Simulation summary

Calculations on HfTaSi2AsSe (P4mm, #99) (spin-orbit: if heavy) with Ziman's formula (on r2SCAN's electron-phonon coupling, with PBEsol's spin-orbit correction) yield a temperature coefficient of the phonon-limited resistivity at room temperature (r2SCAN, with any spin-orbit correction) of 0.388 % per K.
With Ziman's formula (on r2SCAN's electron-phonon coupling, with PBEsol's spin-orbit correction), we obtain for Lu2HfN3 (P-3m1) (spin-orbit: if heavy) a temperature coefficient of the phonon-limited resistivity at room temperature (r2SCAN, with any spin-orbit correction) of 0.458 % per K.
With Ziman's formula (on r2SCAN's electron-phonon coupling, with PBEsol's spin-orbit correction), we obtain for Pt2Te3 (R-3m, #166) a temperature coefficient of the phonon-limited resistivity at room temperature (r2SCAN, with any spin-orbit correction) of 0.348 % per K.
Calculations on PbSc3Te6 (R-3, #148) (spin-orbit: if heavy) with Ziman's formula (on r2SCAN's electron-phonon coupling, with PBEsol's spin-orbit correction) yield a temperature coefficient of the phonon-limited resistivity at room temperature (r2SCAN, with any spin-orbit correction) of 0.352 % per K.
Calculations on Y4Sb3Te5 (Pmm2) with Ziman's formula (on r2SCAN's electron-phonon coupling, with PBEsol's spin-orbit correction) yield a temperature coefficient of the phonon-limited resistivity at room temperature (r2SCAN, with any spin-orbit correction) of 0.349 % per K.
With Ziman's formula (on r2SCAN's electron-phonon coupling, with PBEsol's spin-orbit correction), we obtain for TiW2Tc (Pmma, #51) (spin-orbit: if heavy) a temperature coefficient of the phonon-limited resistivity at room temperature (r2SCAN, with any spin-orbit correction) of 0.380 % per K.
Calculations on Hf2CBr2 (P-3m1, #164) (spin-orbit: if heavy) with Ziman's formula (on r2SCAN's electron-phonon coupling, with PBEsol's spin-orbit correction) yield a temperature coefficient of the phonon-limited resistivity at room temperature (r2SCAN, with any spin-orbit correction) of 0.399 % per K.
Calculations on La2ZnSb4 (P-4m2) (spin-orbit: if heavy) with Ziman's formula (on r2SCAN's electron-phonon coupling, with PBEsol's spin-orbit correction) yield a temperature coefficient of the phonon-limited resistivity at room temperature (r2SCAN, with any spin-orbit correction) of 0.344 % per K.
With Ziman's formula (on r2SCAN's electron-phonon coupling, with PBEsol's spin-orbit correction), we obtain for MgHfH4 (R-3m) (spin-orbit: if heavy) a temperature coefficient of the phonon-limited resistivity at room temperature (r2SCAN, with any spin-orbit correction) of 0.430 % per K.
Calculations on CsHf3SnBi4 (P6/mmm, #191) (spin-orbit: if heavy) with Ziman's formula (on r2SCAN's electron-phonon coupling, with PBEsol's spin-orbit correction) yield a temperature coefficient of the phonon-limited resistivity at room temperature (r2SCAN, with any spin-orbit correction) of 0.340 % per K.
With Ziman's formula (on r2SCAN's electron-phonon coupling, with PBEsol's spin-orbit correction), we obtain for In3AsTe2 (P-3m1, #164) (spin-orbit: if heavy) a temperature coefficient of the phonon-limited resistivity at room temperature (r2SCAN, with any spin-orbit correction) of 0.345 % per K.
With Ziman's formula (on r2SCAN's electron-phonon coupling, with PBEsol's spin-orbit correction), we obtain for Li3Pt4Ge (Im-3m, #229) (spin-orbit: if heavy) a temperature coefficient of the phonon-limited resistivity at room temperature (r2SCAN, with any spin-orbit correction) of 0.361 % per K.
Calculations on PdAgAu2 (P4/mmm, #123) (spin-orbit: if heavy) with Ziman's formula (on r2SCAN's electron-phonon coupling, with PBEsol's spin-orbit correction) yield a temperature coefficient of the phonon-limited resistivity at room temperature (r2SCAN, with any spin-orbit correction) of 0.347 % per K.
With Ziman's formula (on r2SCAN's electron-phonon coupling, with PBEsol's spin-orbit correction), we obtain for OsPtAl2 (P4/mmm) (spin-orbit: if heavy) a temperature coefficient of the phonon-limited resistivity at room temperature (r2SCAN, with any spin-orbit correction) of 0.390 % per K.
Calculations on Lu4SiSe3 (I4/mmm, #139) (spin-orbit: if heavy) with Ziman's formula (on r2SCAN's electron-phonon coupling, with PBEsol's spin-orbit correction) yield a temperature coefficient of the phonon-limited resistivity at room temperature (r2SCAN, with any spin-orbit correction) of 0.354 % per K.
Calculations on LuHf2B2N2 (R-3m, #166) (spin-orbit: if heavy) with Ziman's formula (on r2SCAN's electron-phonon coupling, with PBEsol's spin-orbit correction) yield a temperature coefficient of the phonon-limited resistivity at room temperature (r2SCAN, with any spin-orbit correction) of 0.470 % per K.
With Ziman's formula (on r2SCAN's electron-phonon coupling, with PBEsol's spin-orbit correction), we obtain for Sc2HfTiN4 (R-3m, #166) (spin-orbit: if heavy) a temperature coefficient of the phonon-limited resistivity at room temperature (r2SCAN, with any spin-orbit correction) of 0.475 % per K.
With Ziman's formula (on r2SCAN's electron-phonon coupling, with PBEsol's spin-orbit correction), we obtain for Hf4Ru3CuSb4 (P-43m, #215) (spin-orbit: if heavy) a temperature coefficient of the phonon-limited resistivity at room temperature (r2SCAN, with any spin-orbit correction) of 0.363 % per K.
With Ziman's formula (on r2SCAN's electron-phonon coupling, with PBEsol's spin-orbit correction), we obtain for ordered Hf0.75Zr0.25N (P6_3/mmc, #194) a temperature coefficient of the phonon-limited resistivity at room temperature (r2SCAN, with any spin-orbit correction) of 0.406 % per K.
With Ziman's formula (on r2SCAN's electron-phonon coupling, with PBEsol's spin-orbit correction), we obtain for Th2BiTe (P4/mmm) (spin-orbit: if heavy) a temperature coefficient of the phonon-limited resistivity at room temperature (r2SCAN, with any spin-orbit correction) of 0.341 % per K.
With Ziman's formula (on r2SCAN's electron-phonon coupling, with PBEsol's spin-orbit correction), we obtain for La3Th2As5 (I4/mmm, #139) (spin-orbit: if heavy) a temperature coefficient of the phonon-limited resistivity at room temperature (r2SCAN, with any spin-orbit correction) of 0.355 % per K.
Calculations on CaHf3B8 (P6/mmm) (spin-orbit: if heavy) with Ziman's formula (on r2SCAN's electron-phonon coupling, with PBEsol's spin-orbit correction) yield a temperature coefficient of the phonon-limited resistivity at room temperature (r2SCAN, with any spin-orbit correction) of 0.529 % per K.
Calculations on HfSiTe (I4/mmm, #139) (spin-orbit: if heavy) with Ziman's formula (on r2SCAN's electron-phonon coupling, with PBEsol's spin-orbit correction) yield a temperature coefficient of the phonon-limited resistivity at room temperature (r2SCAN, with any spin-orbit correction) of 0.384 % per K.
Calculations on TaVWRe (F-43m, #216) (spin-orbit: if heavy) with Ziman's formula (on r2SCAN's electron-phonon coupling, with PBEsol's spin-orbit correction) yield a temperature coefficient of the phonon-limited resistivity at room temperature (r2SCAN, with any spin-orbit correction) of 0.381 % per K.